Calculated properties

crystal	space group	method	hole mass (harmonic mean over directions) [m_e]	shear modulus (Hill average) [GPa]	Young's modulus (Hill average) [GPa]	elastic constant C11 [GPa]	elastic constant C12 [GPa]	elastic constant C13 [GPa]
KMg2BO3Cl2	R32	PBEsol	3.831	13.90	36.14	87.10	31.75	15.79